Computed values

## Al1 Lu1 O6 Sc1 Y1 [R3, no. 146]
HSE06 results
remark: doubtful: it includes the strain energy of another functional's geometry
energy of mixing from YLuSc2O6 and YLuAl2O6 in the R3 structure: -5.925 meV/atom